r2SCAN meta-GGA gives a (001)-oriented film of Sr3Au2Ge2 (ca. 14 Å thick, in the ordered crystal's own setting, outermost Sr sites occupied by Ba) a work function Φ of 2.46 eV.
r2SCAN+rVV10 predicts that the Cd_Tl defect in rhombohedral Tl2ZrBr6 [R-3] (1-in-8 replacement) has a cell parameter a of 7.447 Å, a cell length c of 17.89 Å, an average distance from the dopant site to its 9 nearest neighbors of 3.468 Å and a change in average atomic volume of 0.266 %.